We ran r²SCAN+rVV10 on tetragonal ZrS(001) on rhombohedral KYS₂(10-14) and found that its shortest interfacial contact distance is 2.93 Å and its interfacial dipole energy is 0.344 eV.

When a (100)-oriented tetragonal Mn₂NbNi₉ surface [P4/mmm, No. 123] is calculated with DFT (r2SCAN), the specific surface energy is 2.5 J m⁻².

We ran DFT (r2SCAN) on InP(100) covered by La and found that its interfacial energy γ is -4.19 J m⁻².

We ran HSE06 + spin-orbit coupling on Hg0.5Mg0.5Se/CdSe on ZnTe(001) and found that its conduction band discontinuity ΔEc (positive if higher in CdSe) is 0.0568 eV, its valence band discontinuity ΔEv (positive if higher in Hg₀.₅Mg₀.₅Se) is -0.0490 eV, its computed energy gap of Hg₀.₅Mg₀.₅Se is 1.37 eV and its computed energy gap of CdSe is 1.38 eV.

When trigonal BaMg₂P₂(0001) on orthorhombic SiSe₂(100), coincidence cell 2 is calculated with r²SCAN+rVV10, the W_sep is 0.219 J m⁻², the shortest interfacial contact distance is 2.79 Å and the interfacial dipole energy is 0.169 eV.

We ran DFT (r2SCAN) on orthorhombic CaCuGe₂ [Cmcm, No. 63] and found that its density is 5.42 g/cm^3, its decomposition energy ΔEd (compound minus competing phases) is 21 meV atom⁻¹, its atomization energy per atom is 3.88 eV/atom and its density of states at the Fermi level is 0.27 per eV per atom.

When tetragonal Ta₂Si(101) on cubic LaMg(100) is calculated with r²SCAN+rVV10, the W_sep is 2.64 J m⁻², the shortest interfacial contact distance is 2.77 Å and the work function difference (Ta₂Si minus LaMg) is 1.52 eV.

When fcc Al(111) on monoclinic HfZrO₄(10-2) [ferroelectric hafnia (210)] is calculated with r²SCAN+rVV10 (remark: this method failed a lab check: work of separation), the W_sep is 1.17 J m⁻².